Calculations on the SiO2 molecular sieve with the ATO structure at 8 bar and 390 K with PBE-D3(BJ) yield an E_rel (referenced to the quartz form) of 8.5 kJ/mol per T. Calculations on CAN-type AlPO4 at 350 K and 5 bar with PBE-D3(BJ) yield an E_rel (referenced to the quartz form) of 10.4 kJ/mol per T.